DFT-r2SCAN gives a neutral Ti vacancy (next to 3 C and 3 O) in Ti4C3O (R-3m) (32-atom cell, from the pure elements) a formation energy of 3.51 eV. DFT-r2SCAN gives the Ti$_3$Pt$_3$Ge$_2$Si (100) surface (No. 44) (4.2 Å thick film) an ionization energy of 4.21 eV. DFT-PBEsol gives Si$_8$C$_2$Sn$_5$Ge (No. 38) (remark: doubtful: the cell and its end members may not have kept one structure) an energy of mixing from Si4CGe3 and Si4CSn3 in the Pmm2 structure of 27.92 meV/atom. HISS predicts that Y$_2$Pd$_3$ZnSi$_4$ (No. 115) has a density of states within about 0.4 eV of the Fermi level of 0.267 states/eV per atom.